Computed values

We ran MS2 on Pb<sub>2</sub>Si<sub>3</sub>C<sub>2</sub>Ge<sub>3</sub> (space group Imm2) (remark: doubtful: it includes the strain energy of another functional's geometry) and found that its formation energy is 0.4 eV per atom. We ran SevenNet-l3i5 (machine-learned potential) on TiSnSrBaO<sub>6</sub> (space group Pmm2) and found that its formation energy is -2.7 eV per atom. We ran vdW-DF2 on Pt6PbSb (space group P4/mmm) (remark: doubtful: it includes the strain energy of another functional's geometry) and found that its formation energy is 0.1 eV per atom. When InBNP (space group R3m) is calculated with DFT (PBEsol), the formation energy is -0.2 eV per atom. We ran DFT (PBEsol) on Al<sub>4</sub>Ga<sub>4</sub>N<sub>5</sub>P<sub>3</sub> (space group Pm) (remark: doubtful: it includes the strain energy of another functional's geometry) and found that its formation energy is -0.6 eV per atom. When Al<sub>2</sub>PAs (space group R3m) is calculated with r2SCAN+D3(BJ), the formation energy is -0.7 eV per atom. We ran PBE+D3(BJ) on B<sub>2</sub>NP (space group Cmm2) and found that its formation energy is -0.2 eV per atom. When LiLa<sub>4</sub>CuO<sub>8</sub> (lithium lanthanum copper oxide) (space group Cmmm) is calculated with r2SCAN meta-GGA (remark: doubtful: it includes the strain energy of another functional's geometry), the formation energy is -3.0 eV per atom. When HfSnO<sub>4</sub> (hafnium tin oxide) (space group P-4m2) is calculated with DFT (PBE) (remark: doubtful: it includes the strain energy of another functional's geometry), the formation energy is -2.5 eV per atom. When TiV<sub>2</sub>NbO<sub>8</sub> (titanium vanadium niobium oxide) (space group Pm) is calculated with DFT (PBE), the formation energy is -2.5 eV per atom. We ran rev-vdW-DF2 on YCu<sub>4</sub>Al<sub>8</sub> intermetallic (space group I4/mmm) and found that its formation energy is -0.3 eV per atom. We ran r2SCAN+rVV10 on RhCo intermetallic (space group P-6m2) and found that its formation energy is 0.0 eV per atom. When Sn<sub>2</sub>CSi<sub>5</sub> (space group Cmm2) is calculated with DFT (PBEsol), the formation energy is 0.3 eV per atom. We ran r2SCAN+SOC on Au<sub>2</sub>PbP<sub>2</sub> (gold lead phosphide) (space group Cmcm) (remark: doubtful: it includes the strain energy of another functional's geometry) and found that its formation energy is -0.2 eV per atom. When HfZr3Se8 (space group C2/c) is calculated with MACE-MPA-0+D3(BJ) (machine-learned potential), the formation energy is -1.2 eV per atom. When CaCd<sub>2</sub> intermetallic (space group P6/mmm) is calculated with r2SCAN meta-GGA, the formation energy is -0.4 eV per atom. When Na<sub>5</sub>LiSe<sub>6</sub> (sodium lithium selenide) (space group P-62m) is calculated with r2SCAN+rVV10 (remark: doubtful: it includes the strain energy of another functional's geometry), the formation energy is -1.0 eV per atom. When Pb2Zr2Ni3O8 (space group I4/mmm) is calculated with DFT (PBEsol), the formation energy is -1.7 eV per atom. When Mg<sub>5</sub>Co<sub>9</sub>Sb<sub>7</sub> (magnesium cobalt antimonide) (space group P-6) is calculated with PET-OMat-S (machine-learned potential), the formation energy is 0.0 eV per atom. We ran PBE+U on GdFe<sub>4</sub>C<sub>4</sub> (gadolinium iron carbide) (space group P4<sub>2</sub>/n) and found that its formation energy is 0.0 eV per atom. When CoNiSi2 (space group Pmn21) is calculated with r2SCAN+rVV10 (remark: doubtful: it includes the strain energy of another functional's geometry), the formation energy is -0.5 eV per atom. We ran DFT-LDA on ScAlP<sub>2</sub> (scandium aluminum phosphide) (space group P3m1) (remark: doubtful: it includes the strain energy of another functional's geometry) and found that its formation energy is -0.7 eV per atom. We ran r2SCAN meta-GGA on YInTeSe (space group Ima2) and found that its formation energy is -1.1 eV per atom. When cubic antiperovskite AlLa<sub>3</sub>N is calculated with DFT (PBEsol), the formation energy is -0.8 eV per atom.